[RPA@PBEsol] FeCo5 (space group No. 189) (remark: doubtful: it includes the strain energy of another functional's geometry): energy of mixing from Co and Fe in the P63/mmc structure = -7.347 meV/atom